* IrO2Cl (Cmcm): r²SCAN ρ_calc 6.30 g cm⁻³, ΔE vs. competing phases 145 meV/atom, atomisation energy per atom 4.12 eV/atom, DOS at the Fermi level 0.63 per eV per atom
* HgAg5SbO6 (P-31c): r²SCAN+rVV10 ρ_calc 8.57 g cm⁻³, ΔE vs. competing phases -9 meV/atom, atomisation energy per atom 3.44 eV/atom, DOS at the Fermi level 0.03 per eV per atom
* NbTlOI4 (C2): r²SCAN+rVV10 ρ_calc 6.03 g cm⁻³, ΔE vs. competing phases -8 meV/atom, atomisation energy per atom 3.62 eV/atom
* CoNa2S2 (Ibam): r²SCAN ρ_calc 2.78 g cm⁻³, ΔE vs. competing phases 1 meV/atom, atomisation energy per atom 3.54 eV/atom
* Li2NBr (C2/m): r²SCAN ρ_calc 2.60 g cm⁻³, ΔE vs. competing phases 104 meV/atom
* CsZnP (P4/nmm): r²SCAN+rVV10 ρ_calc 4.92 g cm⁻³, ΔE vs. competing phases 27 meV/atom, atomisation energy per atom 2.52 eV/atom
* SnPd2Mg (P4/mmm): r²SCAN ρ_calc 8.68 g cm⁻³, ΔE vs. competing phases 108 meV/atom, atomisation energy per atom 3.85 eV/atom, DOS at the Fermi level 0.37 per eV per atom
* AcScO3 (Pnma): r²SCAN ρ_calc 7.64 g cm⁻³, ΔE vs. competing phases -95 meV/atom, atomisation energy per atom 7.04 eV/atom
* SnHg3F6 (Pnnm), spin-paired calculation: r²SCAN ρ_calc 7.89 g cm⁻³, atomisation energy per atom 2.93 eV/atom
* PdCs2F6 (Fm-3m): r²SCAN ρ_calc 4.42 g cm⁻³, ΔE vs. competing phases -70 meV/atom, atomisation energy per atom 3.55 eV/atom
* Ga2Sr3Se6 (C2/c): r²SCAN+rVV10 ρ_calc 4.80 g cm⁻³, ΔE vs. competing phases 66 meV/atom, atomisation energy per atom 4.14 eV/atom
* RhTaGe (Pnma): PBE ρ_calc 12.69 g cm⁻³, ΔE vs. competing phases -73 meV/atom, atomisation energy per atom 6.41 eV/atom, DOS at the Fermi level 0.20 per eV per atom
* VTaO5 (Cmcm): r²SCAN ρ_calc 4.44 g cm⁻³, ΔE vs. competing phases -38 meV/atom, atomisation energy per atom 6.67 eV/atom
* SnZr3N (P63/mmc): PBE ρ_calc 7.22 g cm⁻³, ΔE vs. competing phases 98 meV/atom, atomisation energy per atom 6.32 eV/atom, DOS at the Fermi level 1.10 per eV per atom
* Cu2CaLi2As2 (R-3m): r²SCAN ρ_calc 4.68 g cm⁻³, ΔE vs. competing phases -10 meV/atom, atomisation energy per atom 3.44 eV/atom, DOS at the Fermi level 0.12 per eV per atom
* mercury(II) tellurite (Aem2): r²SCAN+rVV10 ρ_calc 8.51 g cm⁻³, ΔE vs. competing phases 82 meV/atom, atomisation energy per atom 3.16 eV/atom [experiment: HgTeO3 (phase not stated): density 7.66 g/cm³]
* CuRhH2 (R-3m): r²SCAN ρ_calc 8.91 g cm⁻³, ΔE vs. competing phases 46 meV/atom, atomisation energy per atom 3.47 eV/atom, DOS at the Fermi level 0.28 per eV per atom
* Cr2GeSe4 (C2/m): r²SCAN+rVV10 ρ_calc 5.50 g cm⁻³, ΔE vs. competing phases 57 meV/atom, atomisation energy per atom 3.81 eV/atom
* rhombohedral chromium(III) sulfide: r²SCAN+rVV10 ρ_calc 3.93 g cm⁻³, ΔE vs. competing phases -55 meV/atom, atomisation energy per atom 4.40 eV/atom [experiment: density 3.77 g/cm³ (rhombohedral); Cr2S3 (phase not stated): cohesive energy 4.05 eV per atom (heats of formation)]
* Pt2Ca2Sb (C2/c): r²SCAN ρ_calc 8.82 g cm⁻³, ΔE vs. competing phases 22 meV/atom, atomisation energy per atom 4.69 eV/atom, DOS at the Fermi level 0.39 per eV per atom
* Bi4Cd2O7I2 (P21): r²SCAN+D4 ρ_calc 7.65 g cm⁻³, ΔE vs. competing phases 49 meV/atom
* AuCu3-type Sn3Th: PBEsol ρ_calc 9.48 g cm⁻³, DOS at the Fermi level 0.73 per eV per atom [experiment: density 9.3 g/cm³ (L12, 298 K, X-ray powder diffraction)]
* Ni2CuAl (Fm-3m): r²SCAN ρ_calc 7.67 g cm⁻³, ΔE vs. competing phases 24 meV/atom, atomisation energy per atom 4.56 eV/atom, DOS at the Fermi level 0.52 per eV per atom
* hexagonal LiZnSb (P63mc): r²SCAN ρ_calc 5.30 g cm⁻³, ΔE vs. competing phases -45 meV/atom, atomisation energy per atom 2.31 eV/atom [experiment: density 5.222 g/cm³ (GaGeLi type)]